When ScInN2 in P4/mmm is calculated with DFT-PBE, the formation energy is -0.73 eV/atom.

When orthorhombic Ba₄CaZr₅O₁₅ in Cmmm, #65 is calculated with MACE-MPA-0 (machine-learned potential), the formation energy is -3.35 eV/atom.

When Sb2Se2Te in R-3m is calculated with DFT (LDA), the formation energy is -0.20 eV/atom.

When MgLiN in F-43m is calculated with DFT-PBEsol, the formation energy is -0.72 eV/atom.

We ran r2SCAN+rVV10 on hexagonal Sn₂SiC in P-6m2, #187 and found that its formation energy is 1.40 eV/atom.

We ran DFT (r2SCAN) on trigonal Hf₂VO₆ in P-3m1, #164 (remark: doubtful: it includes the strain energy of another functional's geometry) and found that its formation energy is -3.30 eV/atom.

When a free-standing 2D crystal of GeSb₂Te₄ is calculated with DFT-PBEsol, the formation energy is -0.08 eV/atom.

When Ag3In3SnSb in Pm is calculated with PET-OMAD-S (machine-learned potential), the formation energy is 0.02 eV/atom.

When rhombohedral Y₂LuScO₆ in R3, #146 (R3 chemical order, 54% hetero-pairs) is calculated with SevenNet-l3i5 (machine-learned potential), the formation energy is -3.55 eV/atom.

We ran PET-OMat-S (machine-learned potential) on rhombohedral SrMgSeTe in R3m, #160 and found that its formation energy is -1.41 eV/atom.

We ran DFT-PBEsol on monoclinic Ga₂HgSn in Cm, #8 and found that its formation energy is 0.03 eV/atom.

When monoclinic LiAg₃Br₄ in C2/m, #12 is calculated with MACE-MPA-0 (machine-learned potential), the formation energy is -0.75 eV/atom.

When Y2Sc2GaN5 in Cm is calculated with revPBE (remark: doubtful: it includes the strain energy of another functional's geometry), the formation energy is -1.44 eV/atom.

We ran rev-vdW-DF2 on MnNbCl6 in P-31m and found that its formation energy is -1.31 eV/atom.

We ran AM05 on Mg2CdZnO4 in P4mm (remark: doubtful: it includes the strain energy of another functional's geometry) and found that its formation energy is -1.92 eV/atom.

When cubic CsBaI₃ in Pm-3m, #221 is calculated with PET-OMat-S (machine-learned potential), the formation energy is -1.77 eV/atom.